DFT results

La3ScSe4 (Cmmm) by r2SCAN+rVV10 → absorption of a small sphere in water (400 to 700 nm) 33 μm²/μm³, absorption of a small sphere in water (700 to 1350 nm) 17 μm²/μm³
HfCu<sub>2</sub>P<sub>2</sub> (hafnium copper phosphide) (P-3m1, trigonal) by r²SCAN → absorption of a small sphere in water (400 to 700 nm) 10 μm²/μm³, absorption of a small sphere in water (700 to 1350 nm) 5.1 μm²/μm³
PdCu4Au5 (P4/mmm) by r²SCAN → absorption of a small sphere in water (400 to 700 nm) 27 μm²/μm³, absorption of a small sphere in water (700 to 1350 nm) 2.8 μm²/μm³
intermetallic PtInAl (Pnma, orthorhombic) by r²SCAN → absorption of a small sphere in water (400 to 700 nm) 16 μm²/μm³, absorption of a small sphere in water (700 to 1350 nm) 4.7 μm²/μm³